SrMg₂Li₆ (space group Immm) / r²SCAN / formation enthalpy 0.1 eV/atom
Sr2GaSiN (space group P21/m) / WC (remark: doubtful: it includes the strain energy of another functional's geometry) / formation enthalpy -0.6 eV/atom
Rh₄CuAl₅ (space group P4/mmm) / SOGGA11 / formation enthalpy -0.9 eV/atom
Tl2HgSnS4 (space group C2) / rSCAN (remark: doubtful: it includes the strain energy of another functional's geometry) / formation enthalpy -0.4 eV/atom
B₄NP₂As (space group P3m1) / PET-MAD-S 1.6 (machine-learned potential) / formation enthalpy -0.2 eV/atom
Mg₄ScSe₅ (space group I4/mmm) / PBEsol / formation enthalpy -1.3 eV/atom
TaPtTe₄ (space group P2/m) / r²SCAN (remark: doubtful: it includes the strain energy of another functional's geometry) / formation enthalpy -0.3 eV/atom
V5Pd (space group C2/m) / PET-OMAD-S (machine-learned potential) / formation enthalpy -0.1 eV/atom